1. orthorhombic Hf3CN2 (space group Immm), (010)-oriented surface: RPBE (remark: on (010), N next to Hf, H to C) E_ads(dissociated NH3, adjacent fragments, RPBE) -0.19 eV
2. rhombohedral Sr6Ga5N (space group R-3c), (10-14)-oriented surface: RPBE (remark: on (10−14), N next to Sr, H to Ga and Sr) E_ads(dissociated NH3, adjacent fragments, RPBE) -1.31 eV